Simulation summary

| compound | symmetry | method | lowest optical phonon at the zone centre (negative if imaginary) [cm⁻¹] |
|---|---|---|---|
| W4Si3Ge5 | #44 | PET-OMAD-S (machine-learned potential) | 130.8 |